Computed values

Calculations on defect chalcopyrite CdGa2S4 (I-4) with DFT-PBEsol yield a cell length a of 5.520 angstrom, a unit-cell edge length c of 10.27 angstrom, a density of 4.034 g cm⁻³, a mean nearest-neighbour distance of 2.335 angstrom, a shortest Cd nearest-neighbour distance of 2.516 angstrom and a maximum distance from Cd to its first-shell neighbors of 2.516 angstrom. In experiments on CdGa2S4 (I-4), a = 5.577, c = 10.08 Å (defect chalcopyrite, 298 K) and the density is 4.03 g/cm³ (defect chalcopyrite). Calculations on NbWSe3Te (#156) (+3% (0001) biaxial strain) with PBE+D3(BJ) yield a cell length a of 3.488 angstrom, a unit-cell edge length c of 12.83 angstrom, a density of 7.878 g cm⁻³, a mean nearest-neighbour distance of 2.614 angstrom, a shortest W nearest-neighbour distance of 2.579 angstrom and a maximum distance from W to its first-shell neighbors of 2.579 angstrom. With PBE+D3(BJ), we obtain for SnMoSe4 (P-3m1) (at 1 GPa) a cell length a of 3.491 angstrom, a unit-cell edge length c of 24.52 angstrom, a density of 6.809 g cm⁻³, a mean nearest-neighbour distance of 2.640 angstrom, a shortest Mo nearest-neighbour distance of 2.574 angstrom and a maximum distance from Mo to its first-shell neighbors of 2.576 angstrom. Calculations on Hf2ZrTaSe8 (#10) with r2SCAN+D3(BJ) yield a cell length a of 6.390 angstrom, a unit cell dimension b of 3.680 angstrom, a unit-cell edge length c of 12.40 angstrom, a density of 7.183 g cm⁻³, a mean nearest-neighbour distance of 2.638 angstrom and an angle between the a and c axes of the conventional cell of 90.06 deg. Calculations on Ta2WMoP4 (#6) with DFT-PBE yield a cell length a of 5.831 angstrom, a unit cell dimension b of 3.344 angstrom, a unit-cell edge length c of 6.344 angstrom, a density of 10.28 g cm⁻³, a mean nearest-neighbour distance of 2.476 angstrom and an angle between the a and c axes of the conventional cell of 90.06 deg. With DFT-PBEsol, we obtain for ordered Sn0.3Ge0.6Si0.1 (#160) a cell length a of 4.189 angstrom, a unit-cell edge length c of 51.27 angstrom, a density of 5.243 g cm⁻³ and a mean nearest-neighbour distance of 2.515 angstrom. With DFT-r2SCAN, we obtain for ordered Ge1.5Si1.5N4 (#6) (-1.5% (001) biaxial strain) a cell length a of 7.692 angstrom, a unit cell dimension b of 2.948 angstrom, a unit-cell edge length c of 7.872 angstrom, a density of 4.411 g cm⁻³, a mean nearest-neighbour distance of 1.757 angstrom and a shortest Si nearest-neighbour distance of 1.728 angstrom. With DFT-PBEsol, we obtain for zinc metasilicate (ZnSiO3) (#72) (ε_[100] = -0.75%, uniaxial) a cell length a of 9.284 angstrom, a unit cell dimension b of 10.97 angstrom, a unit-cell edge length c of 5.490 angstrom, a density of 3.360 g cm⁻³, a mean nearest-neighbour distance of 1.688 angstrom and a shortest Si nearest-neighbour distance of 1.625 angstrom. Experiment gives unstrained ZnSiO3 (ilmenite, R-3) a density of 5.253 g/cm³ (X-ray density, powder X-ray diffraction). With DFT-r2SCAN, we obtain for beta-tin nitride (-1% (0001) biaxial strain) a cell length a of 8.768 angstrom, a unit-cell edge length c of 3.459 angstrom, a density of 5.943 g cm⁻³, a mean nearest-neighbour distance of 2.024 angstrom, a shortest N nearest-neighbour distance of 2.017 angstrom and a maximum distance from N to its first-shell neighbors of 2.052 angstrom. Experimentally, unstrained Sn3N4 (γ, spinel, Fd-3m) has a density of 7.42 g/cm³. Calculations on wurtzite indium nitride with DFT-PBEsol yield a cell length a of 3.539 angstrom, a unit-cell edge length c of 5.716 angstrom, a density of 6.901 g cm⁻³ and a mean nearest-neighbour distance of 2.157 angstrom. Experimentally, it has a = 3.533, c = 5.693 Å (hexagonal) and a density of 6.81 g/cm³ (298 K). Calculations on Mn3PtN (R-3m) (at 4 GPa) with DFT-PBEsol yield a cell length a of 5.299 angstrom, a unit-cell edge length c of 6.541 angstrom, a density of 11.71 g cm⁻³, a mean nearest-neighbour distance of 2.033 angstrom, a shortest N nearest-neighbour distance of 1.878 angstrom and a maximum distance from N to its first-shell neighbors of 1.878 angstrom. With DFT-PBE, we obtain for TiWSi4 (Amm2) a cell length a of 3.894 angstrom, a unit cell dimension b of 3.381 angstrom, a unit-cell edge length c of 12.91 angstrom, a density of 6.721 g cm⁻³, a mean nearest-neighbour distance of 2.569 angstrom and a shortest Ti nearest-neighbour distance of 2.634 angstrom.